r2SCAN run on Ir0.5Pt0.5Ge (Pnma), random alloy finished: mixing energy = -48.6 meV per atom, ΔH_mix/[x(1 − x)] = -0.389 eV per shared site, density ρ = 13.87 g/cm³, deviation from Vegard's law, (V − V_Vegard)/V_Vegard = -0.6 %
r2SCAN run on NbxTi1−xC (x = 0.733) (Fm-3m), chemically disordered alloy finished: mixing energy = -22.7 meV per atom, ΔH_mix/[x(1 − x)] = -0.232 eV per shared site, density ρ = 7.03 g/cm³, deviation from Vegard's law, (V − V_Vegard)/V_Vegard = 0.2 %